Calculated properties

r²SCAN run on tetragonal silver indium sulfide, (110) surface plane, outermost layer AgInS2, subsurface AgInS2, from the bulk band edges finished: ionization energy = 5.9 eV